Crystal, System, Functional, Remark, Result
a shorted capacitor of polar (Pca21) Hf0.5Zr0.5O2 (001) on Ti-ended TiN(111) and under Ta(110), "8 cation planes thick, ordered alloy, rock-salt TiN and bcc Ta strained to fit the film, abrupt single-domain model, polarization counted from cubic fluorite", LDA on r2SCAN+rVV10 geometries, not checked against measurements, difference in average electron barrier height of the two interfaces (polarization up minus down) 0.53 eV; energy difference between polarization states (up minus down) -0.04 J m-2
a shorted capacitor of polar (Pca21) Hf0.5Zr0.5O2 (001) on Ti-ended TiN(111) and under Al(111), "8 cation planes thick, ordered alloy, rock-salt TiN and fcc Al strained to fit the film, abrupt single-domain model, polarization counted from cubic fluorite", LDA on r2SCAN+rVV10 geometries, not checked against measurements; the top electrode is strained by up to 6.9%; an electrode reconstructed, difference in average electron barrier height of the two interfaces (polarization up minus down) 0.49 eV; energy difference between polarization states (up minus down) -0.32 J m-2
ferroelectric o-phase (Pca21) Hf0.5Zr0.5O2 (111) layer between two grounded Ru (0001) contacts, "6 cation planes thick, ordered alloy, hcp Ru strained to fit the film, abrupt single-domain model, polarization counted from cubic fluorite, with Mo in place of all the outermost cations and 1 O added for each outermost cation at its top interface", LDA on r2SCAN+rVV10 geometries, "not checked against measurements; rough, as the potential in the film isn't linear", difference in average electron barrier height of the two interfaces (polarization up minus down) -0.14 eV
ferroelectric o-phase (Pca21) Hf0.5Zr0.5O2 (001) layer between two grounded Mo (110) contacts, "8 cation planes thick, ordered alloy, bcc Mo strained to fit the film, abrupt single-domain model, polarization counted from cubic fluorite, with Zr in place of all the outermost cations at its top interface", RPBE on r2SCAN+rVV10 geometries, not checked against measurements, difference in average electron barrier height of the two interfaces (polarization up minus down) 0.25 eV; energy difference between polarization states (up minus down) -0.06 J m-2